ordered CuCoTe2.5Se0.5 (Pmmn, No. 59), (0 2 1) surface plane
functional: r2SCAN meta-GGA
work function Φ: 5.21 eV

ZrNiTe2 (P-3m1, No. 164), (01-11) surface plane, no spin
functional: r2SCAN meta-GGA
work function Φ: 4.25 eV

Ag4Co3ReTe16 (P-1), (120) surface
functional: r2SCAN+rVV10
work function Φ: 4.94 eV

PaTe3 (P21/m, No. 11), (0 0 1) surface plane
functional: r2SCAN+rVV10
work function Φ: 5.06 eV

Ti6Ru6OsAl (R-3m), (01-18) surface
functional: r2SCAN meta-GGA
work function Φ: 4.02 eV

CuIr3Sc4Ba (P4/nmm, No. 129), (0 0 1) surface plane
functional: r2SCAN meta-GGA
work function Φ: 2.22 eV

NaTa3N4 (P-3m1), (01-13) surface
functional: r2SCAN meta-GGA
work function Φ: 3.40 eV

Ti2Mg2N (P-3m1, No. 164), (0001) surface plane
functional: r2SCAN meta-GGA
work function Φ: 4.23 eV

ZnCuMg (Imma, No. 74), (0 0 1) surface plane
functional: r2SCAN meta-GGA
work function Φ: 4.06 eV

D019 PtCo3, (10-10) surface plane
functional: r2SCAN meta-GGA
work function Φ: 4.96 eV

ZnPd6Zr (P4/mmm, No. 123), (2 0 1) surface plane
functional: r2SCAN meta-GGA
work function Φ: 4.55 eV

ScBaS2 (R-3m, No. 166), (10-14) surface plane
functional: r2SCAN meta-GGA
work function Φ: 1.94 eV